DFT results

Cd₇Se₅Te₂ (R3m), neutral antisite cadmium on the tellurium sublattice (Cd_Te) (site 2 of 2), 42-atom cell, from the pure elements by AM05 (remark: doubtful: it includes the strain energy of another functional's geometry) => defect formation energy 2.69 eV
InAlW₂O₈ (Pmmm) by DFT-r2SCAN => crystallographic density Dx 7.854 g cm⁻³, average nearest-neighbor distance ⟨dNN⟩ 1.915 Å, lattice parameter a 3.041 Å, b lattice parameter 6.596 Å, c lattice constant 6.719 Å, average distance between Al and its 6 nearest neighbours 2.008 Å
In₃Ti₃Sc (P6₃/m) by PET-MAD-S 1.6 (machine-learned potential) => formation energy from the elements -0.25 eV atom⁻¹
Y3PO3 (P-1) by DFT-r2SCAN => computed maximum gap around the Fermi energy 1.681 eV, computed energy of the lowest unoccupied state relative to the highest occupied state 1.681 eV
Cu₄Ni₃ (I4/mmm) by r2SCAN+rVV10 => near-Fermi-level density of states (DOS, window half-width ≈ 0.4 eV) 0.768 states/eV per atom, electron spin polarization in an energy window around EF -37.67 %, largest single-site spin moment (m_max) 0.678 μ_B
SnGeTe₂ (Fdd2), neutral antisite tin on the germanium sublattice (Sn_Ge), 32-atom cell, from the pure elements by DFT-PBEsol => defect formation energy -0.41 eV
Ag₆La₂Ca (P6/mmm) by optB88-vdW => near-Fermi-level density of states (DOS, window half-width ≈ 0.4 eV) 0.674 states/eV per atom
sodium trithiophosphate (Cmc2₁), neutral phosphorus self-interstitial (Pᵢ), 32-atom cell by r2SCAN+D3(BJ)-ATM => total magnetic moment per cell 1 μ_B, largest single-site spin moment (m_max) 0.246 μ_B
beta-potassium tetrahydroborate(100) slab, 4.6 Å film by DFT-PBEsol => surface energy per unit area 0.21 J/m^2
Ga₄Ni₃RhY₂ (C222), gallium-site lead (Pb_Ga) (site 1 of 3), 1 in 12 by optPBE-vdW (remark: doubtful: it includes the strain energy of another functional's geometry) => substitutional energy 1.33 eV
CuAg₉(110) slab (Pmmm), 9.3 Å film by DFT (LDA) => computed energy gap 0.00 eV
Sr₂Pd₂Au₂As₂BiSb (Imma) by DFT-HSE06 => formation energy from the elements -0.67 eV atom⁻¹
AlZnIr₂ (P4/mmm) by DFT-PBEsol => lattice parameter a 2.984 Å, c lattice constant 5.991 Å
AlLiP₂S₆ (C2/c), 2D sheet, 1 layer by HSEsol => ionization energy 7.19 eV
Ir₅Cr (Cmmm) by PBEsol+DMFT => highest long-lived on-site d-electron moment in the paramagnetic (PM) phase 0.668 μ_B, largest instantaneous d-shell moment m_inst 2.120 μ_B, QP mass enhancement 1.255
V2SiN2S2 (P-6m2), (11-20) surface, 6.0 Å film by DFT (LDA) => ionization energy 5.70 eV
In₂CoSc₃ (P4/mmm), neutral vacancy on the indium sublattice (V_In), 24-atom cell, from the pure elements by DFT-r2SCAN => defect formation energy 2.13 eV
IrMo₃ (Pm3̄n), iridium-site rhodium (Rh_Ir), 1 in 8 by DFT (LDA) => near-Fermi-level density of states (DOS, window half-width ≈ 0.4 eV) 1.109 states/eV per atom
Hg2Zn3Se4Te (Cm), Al substituting for Hg (site 2 of 2), 1 in 6 by DFT-PBEsol (remark: doubtful) => substitutional energy -0.91 eV
V₄NbTi (F4̄3m), niobium-site tungsten (W_Nb), 1 in 4 by DFT-HSE06 => near-Fermi-level density of states (DOS, window half-width ≈ 0.4 eV) 1.223 states/eV per atom
molybdic oxide-II (P2₁/m), molybdenum-site cadmium (Cd_Mo), 1 in 8 by rVV10 => total magnetic moment per cell 4 μ_B, largest single-site spin moment (m_max) 1.430 μ_B
Sr2NiH5 (I4mm), neutral H vacancy (site 2 of 2), 32-atom cell by DFT-r2SCAN => average outward displacement of the defect's nearest neighbors 0.108 Å, maximum atomic displacement in the host lattice 0.193 Å
vanadium dioxide(110) slab (Cmcm), 14.0 Å film by DFT-PBEsol => net magnetic moment μ 0.33 μB per atom
PdPt3Se8 (R-3) by SCAN (remark: doubtful: it includes the strain energy of another functional's geometry) => formation energy from the elements -0.23 eV atom⁻¹
Ca₁₂EuSr (R3̄) by DFT-HSE06 (remark: doubtful: it includes the strain energy of another functional's geometry) => formation energy from the elements 0.05 eV atom⁻¹
Sn₄AuNi₂ (R3̄m) by r2SCAN+SOC => near-Fermi-level density of states (DOS, window half-width ≈ 0.4 eV) 0.356 states/eV per atom
Ba2MgS2I2 (I4/mmm) by DFT-r2SCAN => lattice parameter a 5.012 Å, c lattice constant 17.93 Å
MgCdSi2P4 (I-4) by DFT-r2SCAN => computed maximum gap around the Fermi energy 1.735 eV, computed energy of the lowest unoccupied state relative to the highest occupied state 1.735 eV
magnesium sesquicarbide (P2₁/c), carbon-site fluorine (F_C) (2-fold site), 1 in 18 by DFT-HSE06 => substitutional energy 4.34 eV
RhSi₂ (C2/m), rhodium-site platinum (Pt_Rh), 1 in 12 by DFT-HSE06 => substitutional energy 0.25 eV
Zn₁₁CoMg (P1̄), zinc-site tin (Sn_Zn) (next to 1 Co, 2 Mg and 9 Zn), 1 in 22 by DFT-PBEsol => near-Fermi-level density of states (DOS, window half-width ≈ 0.4 eV) 0.338 states/eV per atom
Au7Al3 (P63mc), neutral Al-on-Au antisite (12-fold site), 40-atom cell by DFT-r2SCAN => average outward displacement of the defect's nearest neighbors -0.024 Å, maximum atomic displacement in the host lattice 0.218 Å